Computed values

Crystal, System, Method, Remark, Bader atomic charge Q of the attacked sulfur centre [e], net Bader charge on the departing S [e], Bader charge on the N atom of the molecule [e], Bader charge of the transferred hydrogen [e]
amorphous-phase GeS2, "reaction S-S + NH3 → S-NH2 + H-S of one molecule with one S-S bond, at one 2.06 Å bond picked as typical, with the attacked S bonded to 2 S, and the leaving S to 1 S and 1 Ge at an angle of 96° to the bond, with the molecule beside it, before it reacts", r²SCAN+rVV10, a learned potential made the glass, 0.02, -0.34, -1.23, 0.44